| Formula | Space group | Theory | Shear modulus μ [GPa] | E [GPa] |
|---|---|---|---|---|
| Ru4GaAl4Ge (ruthenium gallium aluminum germanide) | Pmma | r²SCAN | 109 | 275 |
| PdHfTi2S6 (palladium hafnium titanium sulfide) | Cm | r²SCAN | 30 | 76 |
| CsY4SnSe4 | R-3m | r²SCAN | 30 | 76 |
| ScAl3Te6 (scandium aluminum telluride) | P-31c | r2SCAN+rVV10 | 11 | 27 |
| BeZnAl2As2Te2 | P-421m | r²SCAN | 38 | 95 |
| Zr9C6As4 | C2/m | r²SCAN | 107 | 266 |
| Sr6Nb7O21 (strontium niobium oxide) | R-3 | r²SCAN | 100 | 256 |
| Ag2In8Sb4As3Te3 | C2 | r²SCAN | 17 | 46 |